Computed values

Ir3B2 [Fdd2], neutral Ir vacancy (site 1 of 2), 30-atom cell; r2SCAN+SOC; average DOS within approximately ±0.4 eV of the Fermi level: 0.506 states/eV per atom